{"compound": "(001)Si/SiO₂ structure (model no. 3)", "system": "Si atom (bonded to 2 O at 1.65 to 1.66 Å and 2 Si at 2.31 to 2.35 Å; 0.7 Å from the defect's centre; 0.9 Å into the Si from the interface) at a regular Si-Si bond with added F (charge -1; 0.4 Å into the Si from the interface) in a stack", "method": "r2SCAN ΔSCF on HSE06 geometries", "remark": "atoms' shifts narrowly missed their lab check; one small model of the interface; the passivant doesn't stay bonded at the defect; the named bond stays whole, and another breaks; the frozen core made Si's shifts 12% too large in test molecules", "Si 2p core-level shift relative to the same atom in the defect-free structure [eV]": -0.34}